DFT results

| Crystal | System | Functional | Remark | Result |
|---|---|---|---|---|
| α-cristobalite SiO2(101) with 4.9 single silanols per nm² | C atom (in a molecule with no bond to the surface; bonded to 3 H and N; one of 8 alike) of intact adsorbed Sn(NMe2)4, coverage 0.61 per nm² | r2SCAN+rVV10 | - | smallest bond length d(C–H) 1.09 Å; longest C-H bond distance 1.10 Å; interatomic distance between bonded C and N atoms 1.47 Å; height above the topmost non-hydrogen atom of the adsorbate-free surface 2.4 Å |
| clean NiSi(010) surface (indexed in Pnma with b as the shortest axis) | C atom (in C2H5; bonded to 3 H and C) of reacted AlEt3 (split into C4H10Al (on Ni) and C2H5 (on Si)), coverage 0.89 per nm² | r2SCAN+rVV10 | the thin slab distorts; the surface is metastable, as it has a lower form; other products may be lower | smallest bond length d(C–H) 1.09 Å; longest C-H bond distance 1.10 Å; internuclear distance of the carbon-carbon bond 1.52 Å; height above the topmost non-hydrogen atom of the adsorbate-free surface 2.5 Å |
| clean (111) surface of copper | C atom (bonded to 3 H and C; 3.4 Å above the adsorbate-free surface's top heavy atom; one of 2 alike) of intact adsorbed AlEt3, coverage 1.14 per nm² | r2SCAN+rVV10 | - | smallest bond length d(C–H) 1.09 Å; longest C-H bond distance 1.10 Å; internuclear distance of the carbon-carbon bond 1.53 Å |
| clean (110) surface of molybdenum | C atom (in C4H10AlO; bonded to 3 H and C; 2.8 Å above the adsorbate-free surface's top heavy atom) of reacted AlMe2(OiPr) (split into C4H10AlO (on Mo) and CH3 (on Mo)), coverage 0.89 per nm² | r2SCAN+rVV10 | other products may be lower | smallest bond length d(C–H) 1.09 Å; longest C-H bond distance 1.11 Å; internuclear distance of the carbon-carbon bond 1.51 Å |